r2SCAN meta-GGA gives Ni3MoAl2B4 (space group Cm) a mean distance from Ni to its 6 nearest neighbours of 2.180 Å and a mean distance from Mo to its 6 nearest neighbours of 2.266 Å.

r2SCAN meta-GGA predicts that Nb4NiPdS8 (space group No. 2) has a mean distance from Ni to its 6 nearest neighbours of 2.449 Å.